First-principles data

Within PBEsol, zinc-blende InN is found to have a bulk modulus of 135 GPa. In experiments on InN (wurtzite, P63mc), the bulk modulus is 125.5 GPa (X-ray diffraction). Within PBE, a Bi atom occupying a Ge lattice site (BiGe) in PtPdGeSi (P2_1/m, no. 11) (1 in 8) is found to have a lattice constant a of 5.790 Å, a lattice constant b of 3.634 Å, a lattice constant c of 6.262 Å, a mean distance from the doped site to its 8 nearest neighbours of 2.872 Å and a change in volume per atom of 2.789 %. Within PBE+D3, an isolated sheet of α-As2Se3 (2 layers) is found to have an electron affinity of 3.46 eV. Within r2SCAN, the (001) surface of Si (C2/m) (11.1 Å film, hydrogen-capped) is found to have an ionization potential of 5.15 eV. Within r2SCAN, the (11-20) surface of In5P4As (R3m, no. 160) (4.2 Å film) is found to have an ionization potential of 5.55 eV. Within HSE06, the (110) surface of CuInTe2 (I-42d) (8.7 Å film) is found to have an ionization potential of 5.22 eV. A film with its surfaces parallel to the (11-20) planes of Ga2PSb (about 8 Å thick) was studied in PBE, where its lattice constant a equals 6.836 Å, its lattice constant b equals 7.156 Å, its mean distance to the nearest neighbour equals 2.435 Å and its height between the outermost atoms equals 7.254 Å. Mg3Sc (P63/mmc) was studied in PET-MAD-S 1.6 (machine-learned potential), where its energy of formation equals -0.03 eV per atom. A neutral vacant As site (VAs) (site 3 of 6) in InGaAs2 (P3m1, no. 156) (48-atom cell) was studied in r2SCAN (remark: doubtful: the moment doesn't fit the electron count, so bands are partly filled on this k-mesh), where its calculated gap between filled and empty levels equals 0.000 eV. Within PBEsol, 1T-CrTe2 is found to have a density of states within about 0.2 eV of the Fermi level of 0.534 states/eV per atom, a mean Fermi velocity of 4.992 10⁵ m/s, a spin polarisation near the Fermi level of 44.97 % and a largest spin moment on one atom of 2.614 μB. Sc4SbAs3Se8Te4 (R3m, no. 160) was studied in r²SCAN+D3(BJ), where its hole mass (harmonic mean over directions) equals 0.205 m_e and its energy of mixing from ScSbSe2Te and ScAsSe2Te in the R3m structure equals 0.249 meV/atom. Within PBE+D3(BJ), an isolated sheet of Mo3S4Se2 (Cm, no. 8) (1 layer) is found to have a mean electron mass of 0.53 electron masses. Within LDA, Ir4Cd (R-3m, no. 166) is found to have a calculated band gap of 0.00 eV. The (110) surface of rock-salt ZrN (Fm-3m, no. 225) (11.3 Å film) was studied in AM05 (remark: doubtful: it includes the strain energy of another functional's geometry), where its surface energy equals 2.94 J/m². Within PBEsol, S substituting for N (next to 3 Al and 1 Ga) in Ga3AlN2P2 (P3m1) (1 in 8) is found to have a substitution energy of -0.07 eV. Ga substituting for Si in orthorhombic tridymite (SiO2) (C2221) (1 in 12) was studied in PBEsol, where its mean distance from the doped site to its 4 nearest neighbours equals 1.815 Å and its change in volume per atom equals 3.122 %.